{"compound": "Ca2PdZn7", "space_group": "P-4m2", "system": "neutral B interstitial, 30-atom cell, from the pure elements", "method": "optB86b-vdW", "remark": "doubtful: it includes the strain energy of another functional's geometry", "formation energy [eV]": 1.47}